Computed values

InAlP2 (P-4m2) with Si on 6.25% of the P sites (1.4×10²¹ cm⁻³), ordered alloy, periodic array of neutral dopants, at the undoped r2SCAN lattice, no spin-orbit coupling by r2SCAN (remark: not checked against measurements) => dopant-induced energy shift of the lowest-lying state split from the valence-band edge -0.384 eV, spectral weight (SW) of the lowest of the levels split from the top of the valence band 12 %, doping-induced shift of the second-lowest sublevel of the split valence band edge 0.229 eV, spectral weight of the second-lowest sublevel of the split valence band edge 42 %, ΔE on doping of the third-lowest level into which the VB edge splits 0.364 eV, percentage spectral weight of the third-lowest split VBM level 37 %
gaseous Co(EtCp)(OH), name: (ethylcyclopentadienyl)(hydroxo)cobalt by G0W0@ωB97X-D3(BJ)//ωB97X-D3(BJ) (remark: not checked against measurements) => negative of the energy of occupied level 7 relative to vacuum, counted from the highest, degenerate levels grouped 10.4 eV, negative of the energy of occupied level 8 relative to vacuum, counted from the highest, degenerate levels grouped 10.4 eV, negative of the energy of occupied level 9 relative to vacuum, counted from the highest, degenerate levels grouped 10.7 eV, negative of the energy of occupied level 10 relative to vacuum, counted from the highest, degenerate levels grouped 10.9 eV, negative of the energy of occupied level 11 relative to vacuum, counted from the highest, degenerate levels grouped 12.0 eV, negative of the energy of occupied level 12 relative to vacuum, counted from the highest, degenerate levels grouped 12.2 eV
β-gallium oxide [C2/m, #12], gallium-site lead (PbGa), Ga site, CN = 6 (O), d_avg = 2.00 Å, M = 0 μB (q = +1), 1 μB (q = 0) by r2SCAN (remark: one charge is never the lowest (negative U)) => configuration-coordinate difference ΔQ between the q = +1 and q = 0 equilibrium geometries 2.39 amu^½ Å, maximum atomic displacement between charge states +1 and 0 0.18 Å
Ti3SiC2 [P63/mmc], Ir migration by the interstitial mechanism by RPBE on r²SCAN geometries (remark: not checked against measurements) => barrier to migration parallel to the (001) plane 0.52 eV, upper bound on the 3D migration barrier 9.05 eV, transition-state solution energy of Ir, highest saddle, vs. elemental bulk Ir 0.70 eV
cobalt aluminide [Pm-3m, #221], biaxial tension, ε_xx = ε_yy, σ_zz = 0, z ⊥ (110) by RPBE (remark: not checked against measurements) => ideal biaxial strength (first maximum of the true stress) 21.3 GPa, nominal equibiaxial strain at the stress maximum 12 %
amorphous multicomponent oxide with In, Ga and Zn cations in a mole ratio of 1:1:2, O atom (bonded to 1 In, 1 Ga and 1 Zn; 3.65 Å from the defect) at an O vacancy with one H 3.4 Å away (charge -1; as H on metal; the missing O was bonded to 1 Ga and 3 Zn; the metals nearest to the vacant site are Zn at 1.5 Å, Ga at 1.6 Å, Zn at 2.8 Å, Zn at 3.3 Å and Zn at 3.4 Å) by LAK on r²SCAN geometries (remark: such values missed their lab check; a learned potential made the glass; metals trap two of the electrons, and in HSE06 such forms are almost never as stable as charge +1) => ¹⁷O C_Q 2.87 MHz
gas-phase reaction Si(CH3)3(OCH3) + SiCl(OSiH3)3 → SiCl(CH3)3 + Si(OCH3)(OSiH3)3, second reactant: a molecular model of a chloride; surface modeled: silica by PBE0-D3(BJ)//ωB97X-D3(BJ) (remark: not checked against measurements) => molar reaction enthalpy Δ_rH at T = 298 K -25.1 kJ mol⁻¹
Al8SbAs7 [F-43m], interstitial Cl, an ordered alloy by HSE06 (remark: a lower state may be missing; this method missed its lab check) => most positive stable charge state 1 e, lower limit of the stable charge states -1 e
amorphous In-Ga-Zn oxide (In:Ga:Zn = 1:2:1), Zn atom (bonded to 4 O; 2.99 Å from the defect) at an O vacancy holding one H (charge +1; as H on metal; the missing O was bonded to 2 In and 1 Ga; nearest metals Ga at 1.9 Å, In at 2.3 Å, In at 2.3 Å, Zn at 3.0 Å and In at 3.7 Å) by LAK on r²SCAN geometries (remark: such values missed their lab check; a learned potential made the glass) => ⁶⁷Zn quadrupolar coupling constant C_Q -23.3 MHz
NH3 on Ir(111) with 2.5 Me-amd nm⁻² preadsorbed, 1.61 nm² cell, Me-amd: N,N'-dimethylacetamidinate by r²SCAN+rVV10//rev-vdW-DF2 (remark: the same calculation in rev-vdW-DF2 missed its lab check on clean surfaces; the clean surface's cell may differ in width) => ΔE_ads relative to the clean surface (positive = weaker adsorption) 0.52 eV
[Rh(C6H5N3)(H2O)5]³⁺ in aqueous solution, octahedral, singlet, ligand bound by 1 ring N, protonated at ring N; ligand, in any protonation state: benzotriazole by ωB97M-V/SMD//B3LYP-D4 with no outer waters => orbital energy of the HOMO -9.562 eV, lowest virtual orbital energy ε_L (possibly a diffuse state) -0.805 eV, continuum solvation energy -1735.5 kJ mol⁻¹, μ about the COM 11.84 D
ZnO (P63mc) with Mo on 6.25% of the Zn sites (2.6×10²¹ cm⁻³), periodic array of neutral dopants, at the undoped r2SCAN lattice, site symmetry m, no spin-orbit coupling by TASK on r²SCAN geometries (remark: not checked against measurements; another form is close in energy, and other methods may prefer it; dopant states pin the Fermi level, so the carrier count is an estimate) => energy change from undoped to doped crystal for the lowest majority-spin sublevel of the conduction band minimum -0.501 eV, percentage spectral weight in the lowest-lying majority-spin level of the split conduction band bottom 25 %, change in energy on doping of the second-lowest component of the split majority-spin conduction band edge -0.251 eV, majority-spin weight of the second-lowest level split from the CBM 60 %, change on doping of the energy of the third-lowest level split off the conduction band edge, majority-spin channel 0.663 eV, share of spectral weight in the third-lowest sublevel of the split CBM, majority spin 8 %